PtPd8 (0 0 1) surface in I4/mmm, No. 139, 7.8 Å thick layer; optB88-vdW; work function: 5.23 eV
InGaAlSb3 in Pm, neutral In vacancy (site 1 of 2), 48-atom cell; HSE06; calculated widest gap near the Fermi level: 0.523 eV; calculated gap between filled and empty levels: 0.000 eV
CaPtCuGa2 (1 0 0) surface in I-4m2, No. 119, 8.2 Å thick layer; r2SCAN; work function: 3.69 eV
Cu2ZnSiSe2Te2 in C2, No. 5, As atom occupying a Te lattice site, 1 of 12 replaced; PBEsol; substitution energy: 0.45 eV
SnGeSe4 in C2/c, No. 15, freestanding sheet, 1-layer; rVV10; electron affinity: 5.72 eV
V2PdAgS4 in P-3m1, No. 164, neutral Pd antisite on the Ag site, 32-atom simulation cell, with respect to the elemental phases; PBEsol; defect formation energy: -0.27 eV
V2CrMn in P4/mmm, No. 123, Zn atom occupying a Mn lattice site, 1 of 8 replaced; r2SCAN; lattice constant a: 4.080 Å; lattice constant c: 2.879 Å; mean distance from the doped site to its 8 nearest neighbours: 2.547 Å; change in volume per atom: 0.890 %
Ba4Nb2O9 in P63/m, No. 176; HSE06; calculated widest gap near the Fermi level: 5.156 eV; calculated gap between filled and empty levels: 5.156 eV
V6Ge2P in P31m, No. 157, neutral Ge vacancy, 27-atom simulation cell, with respect to the elemental phases; PBEsol; defect formation energy: 2.79 eV
Pd4CuAl3 in P4/mmm, neutral Pd vacancy (8-fold site), 32-atom cell, from the pure elements; PET-OMat-S (machine-learned potential); defect formation energy: 1.63 eV
Sc2InN (10-10) surface in P63/mmc, No. 194, 14.0 Å thick layer; LDA; work function: 2.77 eV
Ba2Sr2Ir2O9 in P-3m1, No. 164; r2SCAN; volume: 15.9 Å³ per atom
B20 NiSi, Ti atom occupying a Ni lattice site, 1 of 16 replaced; r2SCAN; lattice constant a: 4.497 Å; mean distance from the doped site to its 7 nearest neighbours: 2.468 Å; change in volume per atom: 2.178 %
Ge4Si7C in R3, neutral Si vacancy (site 2 of 5), 24-atom cell; LDA (remark: doubtful: the moment doesn't fit the electron count, so bands are partly filled on this k-mesh); net spin moment of the cell: 0.509 μB; largest spin moment on one atom: 0.260 μB
Mg2YAu2 in I4/mmm, No. 139, Cu atom occupying an Au lattice site, 1 of 10 replaced; r2SCAN; lattice constant a: 4.092 Å; lattice constant c: 12.63 Å; mean distance from the doped site to its 5 nearest neighbours: 2.677 Å; change in volume per atom: -0.801 %
Mg4PtCu in I422, No. 97; optB86b-vdW; density of states within about 0.2 eV of the Fermi level: 0.436 states/eV per atom
BaGeAs (11-20) surface in P-6m2, No. 187, 4.6 Å thick layer; PBEsol; surface energy: 0.47 J/m²
La2Pd3Zn6 (10-10) surface in P-62m, No. 189, 6.6 Å thick layer; HSE06 (remark: doubtful: it includes the strain energy of another functional's geometry); surface energy: 1.08 J/m²
MgY3Sc3Se8 in R-3m, No. 166, neutral Sc antisite on the Se site (5-fold site), 30-atom simulation cell, with respect to the elemental phases; r2SCAN; defect formation energy: 4.15 eV
Ca3Mg4Sc in P4/mmm, No. 123, Eu atom occupying a Ca lattice site (next to 5 Ca, 8 Mg and 1 Sc), 1 of 12 replaced; PBEsol; substitution energy: -0.02 eV
Ag3SiTe4 in Pmn21, No. 31, neutral Te vacancy (site 2 of 3), simulation box of 32 atoms; SOGGA; density of states within about 0.4 eV of the Fermi level: 0.437 states/eV per atom
CsAgTeS3 in P21/c, Mg substituting for Ag, 1 in 4; r2SCAN; largest spin moment on one atom: 0.077 μB
LaYBi (1 0 0) surface in I4/mmm, No. 139, 8.9 Å thick layer; r2SCAN+SOC; density of states within about 0.2 eV of the Fermi level: 1.196 states/eV per atom
Cd7STe6 in R3m, No. 160, neutral Te antisite on the Cd site (site 5 of 7), simulation box of 42 atoms; HSE06; calculated widest gap near the Fermi level: 1.297 eV; calculated gap between filled and empty levels: 1.297 eV